- Ta2N [P-31m], Al-for-Ta substitution, chemical-potential range limited by precipitation of the pure elements or by vacancies forming spontaneously, without other compounds as competing phases: RPBE on r2SCAN geometries (remark: not checked against measurements) heat of solution of bulk aluminum at the Ta-rich limit 1.28 eV, heat of solution of bulk aluminum at the N-rich limit 0.11 eV
- gaseous CH3OCFCF2CF3: ωB97M-V//ωB97X-D3(BJ) (remark: not checked against measurements) adiabatic ionisation energy 7.37 eV
- monoclinic HfO2 [P21/c], W on Hf's site, net spin 0 μB at charge +2 and 1 μB at charge +1: r2SCAN (remark: this method missed its lab check) (+2/+1) level relative to the valence band maximum 2.21 eV, (+2/+1) level's depth below the conduction band minimum 2.38 eV
- In-Zn-O in the amorphous phase (In:Zn at. ratio 1:3), O atom (bonded to 2 In and 2 Zn; 3.07 Å from the defect) at interstitial H (charge -1; as a hydroxyl; nearest metals Zn at 2.6 Å, In at 2.7 Å, In at 2.8 Å, Zn at 2.9 Å and Zn at 2.9 Å): LAK on r2SCAN geometries (remark: such values missed their lab check; a learned potential made the glass; it may ionize in a larger cell; metals trap two of the electrons, and in HSE06 such forms are almost never as stable as charge +1; the sign means little, as η is near 1) ¹⁷O quadrupolar coupling constant C_Q 1.87 MHz
- Mo(NH)(OH)Cl2_ads → Mo(OH)Cl2_ads + NH_ads on Mo2N(001) (β phase, Mo/N surface termination): r2SCAN+rVV10//rev-vdW-DF2 (remark: the same calculation in rev-vdW-DF2 missed its lab check; the program warned about an electronic state) activation barrier relative to the adsorbed reactant 1.44 eV
- amorphous oxide with a metal composition of In:Ga:Zn = 1:4:1, O atom (bonded to 2 Ga and 1 Zn; 3.96 Å from the defect) at an O vacancy (charge +2; the missing O was bonded to 1 In and 2 Ga; nearest metals In at 2.2 Å, Ga at 2.7 Å, Ga at 2.8 Å, In at 3.3 Å and Ga at 3.5 Å): r2SCAN (remark: such values missed their lab check; a learned potential made the glass; the sign means little, as η is near 1) ¹⁷O quadrupolar coupling constant C_Q -4.17 MHz, electric field gradient asymmetry parameter 0.91
- otherwise clean GaAs(001)-β2(2×4), reaction AsH2* + H* → AsH* + H2(g) (elimination from an adsorbed fragment; the group's H leaves with the other site's H) at a threefold atom at the trench's edge and the dimer atom that it bears (Ga-AsH2 and As-H), 2.55 nm² cell: r2SCAN+rVV10 R(H-H) in the transition-state geometry, new bond 0.79 Å, R(As-H) in the transition-state geometry, shorter of the two bonds broken 2.20 Å, TS bond length of the longer of the two As–H bonds that are cleaved 2.36 Å, lower bound on ν_imag at the transition state 344 cm^-1
- wurtzite CoO(0001) with 5.7 bridging OH per nm² (a model of cobalt's native oxide), reaction MoCl5 → MoCl4* + Cl* at a full inhibitor layer of acetylacetone (enol) (bound by Hacac + OH* → C5H7O2* + H2O; 2.8 per nm²), 1.40 nm² cell, gas at 10 Pa: transition-state theory on HSE06-D3(BJ)//r2SCAN+rVV10 (remark: not checked against measurements; a higher saddle may lie on the way; from a constrained structure, not a true saddle; its electronic state is in doubt; other bonds change too; the product can fall back, so it assumes a further step that takes 1 s; with estimated vibrations) log10 of the site-normalised net rate (s⁻¹) at 250 °C, parallel reactions not considered -11.8, log10 of the site-normalised net rate (s⁻¹) at 400 °C, parallel reactions not considered -9.1, log10 of the site-normalised net rate (s⁻¹) at 550 °C, parallel reactions not considered -7.3